Computed values

Q: What does optB88-vdW//rev-vdW-DF2 give for dissociation of adsorbed N2H4 into 2 adsorbed NH2 on Ir(111) at a Cl precoverage of 7.8 nm⁻² (lateral cell area: 1.03 nm²) (remark: the same calculation in rev-vdW-DF2 missed its lab check on clean surfaces' barriers; the search may have missed a lower arrangement of the layer; the saddle is mainly another motion than the bond's breaking)?
A: The ΔEa,app (covered − clean), with gas-phase reference states is 0.31 eV.

Task: estimate the RPBE//rev-vdW-DF2 result for the reaction Ru(Me-amd)2(CO)2* → Ru(Me-amd)(CO)2* + Me-amd* on Ru(10-15) precovered with 23.6 B per nm² (1.69 nm² cell, Me-amd: N,N'-dimethylacetamidinate) (remark: the search may have missed a lower arrangement of the layer; the barrier may be too low, as DFT didn't follow the whole path; it binds differently on the clean surface; the clean surface's cell may differ in width).
Answer: ΔEa,app (covered − clean), with gas-phase reference states 2.35 eV

Task: estimate the r²SCAN+rVV10//rev-vdW-DF2 result for the reaction MoO2(acac)2* → MoO2(acac)* + acac* on Mo(110) precovered with 9.1 NH per nm² (1.75 nm² cell, acac: acetylacetonate) (remark: the same calculation in rev-vdW-DF2 missed its lab check on clean surfaces' barriers; the layer has a lower arrangement that the search missed; the barrier may be too high, as the path starts above the reactants' lowest state; the layer rearranges into a higher form than its reference, and a lower one may exist; only an estimate, as no saddle converged).
Answer: ΔEa,app (covered − clean), with gas-phase reference states 3.58 eV

Task: estimate the r²SCAN+rVV10//rev-vdW-DF2 result for the formation of CH2CH2OH* and H* from CH3CH2OH* on the Rh(111) slab with EtCp preadsorbed at a surface density of 1.9 nm⁻² (lateral cell area: 1.57 nm²) (remark: the same calculation in rev-vdW-DF2 missed its lab check on clean surfaces' barriers; the slab's lower magnetic state isn't used; it binds differently on the clean surface; the clean surface's cell may differ in width).
Answer: ΔEa,app (covered − clean), with gas-phase reference states 0.40 eV